{"compound": "germanium vacancy close to the interface between SiO₂ and Si₀.₇₅Ge₀.₂₅(001) strained to the Si lattice constant", "system": "0.5 Å from interface 1 on the Si₀.₇₅Ge₀.₂₅ side, at a site with 1 Ge and 3 Si nearest neighbours", "method": "HSE06", "remark": "one site in one model", "total spin magnetic moment (q = -2) [μB]": 0.00, "minimum cross-vacancy Si-Ge distance, q = -2 [Å]": 2.34}
{"compound": "H_i near the a-HfO₂/a-Al₂O₃ interface", "system": "d = 1.4 Å from interface 2 into a-Al₂O₃, bonding: 1 O (q = +1), 2 Hf (q = -1)", "method": "HSE06", "remark": "one site in one model; the H stays a proton, with its electrons on the stack's own atoms", "total spin magnetic moment (q = 0) [μB]": 1, "minimum bond length at the H atom (H–O bond), charge state 0 [Å]": 0.987, "IAO partial charge on H (charge state 0) [e]": 0.38, "highest Hirshfeld atomic spin density, on Hf, q = 0 [μB]": 0.47}
{"compound": "Si dangling bond (backed by three O) with P in place of the Si near the interface of nitrided SiO2 on Si(001)", "system": "in the amorphous SiO₂, 5.9 Å away from interface 1", "method": "HSE06", "remark": "one site in one model", "total spin magnetic moment (q = 0) [μB]": 0.00, "minimum bond length at the P atom (P–O bond), charge state 0 [Å]": 1.629, "IAO partial charge on P (charge state 0) [e]": 1.29}
{"compound": "interstitial H near the interfaces of SiO₂ on 4H-SiC(0001) and (000-1)", "system": "2.0 Å into the amorphous SiO2 from interface 2, the C face, (000-1), of 4H-SiC against SiO2, bonded to 1 O at charge +1, bonded to 1 C at charge -1", "method": "HSE06", "remark": "one site in one model; the H stays a proton, with its electrons on the stack's own atoms", "total spin magnetic moment (q = 0) [μB]": 1, "minimum bond length at the H atom (H–O bond), charge state 0 [Å]": 0.976, "IAO partial charge on H (charge state 0) [e]": 0.39, "highest Hirshfeld atomic spin density, on C, q = 0 [μB]": 0.59}
{"compound": "a Ge dangling bond (backed by two Ge and one O) with P in place of the Ge near the interface of Al2O3 on Ge(001)", "system": "0.2 Å into the Ge from interface 2, the lower (001) face of Ge against Al2O3", "method": "HSE06", "remark": "one site in one model", "total spin magnetic moment (q = 0) [μB]": 0.00, "minimum bond length at the P atom (P–O bond), charge state 0 [Å]": 1.603, "IAO partial charge on P (charge state 0) [e]": 0.62}
{"compound": "H on N's site in free-standing monolayer h-BN", "method": "HSE06", "remark": "such sites, shapes and spins missed their lab check", "overall spin moment when the charge is 0 [μB]": 0.0, "d_NN(H–B), q = 0 [Å]": 1.20, "Bader charge on H (q = 0) [e]": -0.66, "overall spin moment when the charge is -1 [μB]": 1, "d_NN(H–B), q = -1 [Å]": 1.20, "Bader charge on H (q = -1) [e]": -0.67}
{"compound": "N replacing O, plus added H, near the interface of an amorphous Al₂O₃ layer on amorphous InGaZnO₄", "system": "in the amorphous InGaZnO₄, 2.7 Å away from interface 2", "method": "HSE06", "remark": "one site in one model", "total spin magnetic moment (q = 0) [μB]": 0.00}
{"compound": "CO on P's site in free-standing monolayer phosphorene", "method": "HSE06", "remark": "such sites, shapes and spins missed their lab check", "overall spin moment when the charge is +1 [μB]": 0.0, "overall spin moment when the charge is 0 [μB]": 1, "overall spin moment when the charge is -1 [μB]": 0.0}
{"compound": "O vacancy plus added H and F near the interface between amorphous SiO₂ and the amorphous InGaZnO₄ beneath it", "system": "in the amorphous SiO₂, 5.6 Å away from interface 1", "method": "HSE06", "remark": "one site in one model", "total spin magnetic moment (q = +2) [μB]": 0.00}
{"compound": "O vacancy with added N near the amorphous HfO₂/amorphous In₂O₃ interface", "system": "in the amorphous HfO₂, 1.0 Å away from interface 1", "method": "HSE06", "remark": "one site in one model", "total spin magnetic moment (q = +3) [μB]": 2, "minimum bond length at the N atom (N–O bond), charge state +3 [Å]": 1.227, "IAO partial charge on N (charge state +3) [e]": -0.15, "highest Hirshfeld atomic spin density, on N, q = +3 [μB]": 0.97}
{"compound": "an O vacancy near the interface of monoclinic HfO2(001) on amorphous SiO2", "system": "0.7 Å into the monoclinic HfO2 from interface 1, at a site bonded to 2 Hf", "method": "HSE06", "remark": "one site in one model", "total spin magnetic moment (q = +2) [μB]": 0.00, "minimum Hf–Hf distance across the vacancy (q = +2) [Å]": 4.09}
{"compound": "oxygen vacancy near the interface of silicon (001) with Al₂O₃", "system": "d = 1.4 Å into a-Al₂O₃ from interface #1, Si(001) (upper face)/Al₂O₃, site CN = 2 (Al) + 1 (Si)", "method": "HSE06", "remark": "one site in one model", "total spin magnetic moment (q = +1) [μB]": 1, "minimum Al–Al distance across the vacancy (q = +1) [Å]": 3.00, "highest Hirshfeld atomic spin density, on Si, q = +1 [μB]": 0.55}